r2SCAN+U predicts that WTi2O6 (C2/m, No. 12) has a Ti 3d electron count per atom (filled states) of 1.9, a DOS-weighted average of E − E_VBM over occupied Ti 3d states of -5.37 eV, a W 5d electron count per atom (filled states) of 3.4, a DOS-weighted average of E − E_VBM over occupied W 5d states of -4.31 eV, an O 2p electron count per atom (filled states) of 4.9 and a DOS-weighted average of E − E_VBM over occupied O 2p states of -4.78 eV.